Calculated properties

O8Si3Sn in P3m1 | rigid-ion Morse (force field) | volume per atom 20 Å^3/atom
cubic BaO3Zr in Pm-3m, -1.2% uniaxial deformation along [111] | DFT-LDA | hole effective mass (harmonic mean over directions) 1.198 m_0 | E_strained − E_unstrained 1.557 meV/atom | applied uniaxial stress (σ > 0 for tension) -2.778 GPa
AlN in Fm-3m, +2% biaxial strain in the (111) plane, other dimensions held | DFT (PBE) | E_strained − E_unstrained 14.06 meV/atom | direction-averaged in-plane stress σip (positive for tension) 12.81 GPa
VWO5 in I4mm, at 12 GPa | MACE-MPA-0 (machine-learned potential) | volume per atom 16 Å^3/atom
CeS in Fm-3m | MACE-MPA-0 (machine-learned potential) | bulk modulus B 72 GPa; vs lab value: bulk modulus = 82 GPa (static compression)
HfS2Se6Ti3, 2D sheet | r2SCAN meta-GGA | work function φ 5.4 eV
WPtPd in Imm2, -2.4% biaxial strain in the (001) plane | EAM (force field) | volume per atom 16 Å^3/atom
Ag5Co3Ru2 in P-6m2 | DFT (PBEsol) | average DOS within approximately ±0.2 eV of the Fermi level 0.828 states/eV per atom | spin polarization near the Fermi level -14.23 % | largest local spin magnetic moment μ_spin 1.480 μB
Al2BiLaO6 in R32, under biaxial strain of +1.5% in the (0001) plane | CHGNet 0.3.0+D3(BJ) (machine-learned potential) | E_strained − E_unstrained 5.335 meV/atom | direction-averaged in-plane stress σip (positive for tension) 5.232 GPa
rhombohedral Al4C3 in R-3m, under biaxial strain of +3% in the (0001) plane | CHGNet 0.3.0 (machine-learned potential) | lowest optical phonon frequency at Γ (imaginary shown as negative) 87.38 cm-1
CCrNNb in P3m1, under biaxial strain of +1% in the (11-20) plane | r2SCAN meta-GGA | average DOS within approximately ±0.2 eV of the Fermi level 0.176 states/eV per atom | E_strained − E_unstrained 4.027 meV/atom | direction-averaged in-plane stress σip (positive for tension) 6.778 GPa
Ca5Ga2As6 in Pbam | HSE06@PBE | calculated lowest direct band-gap energy E_dir 0.731 eV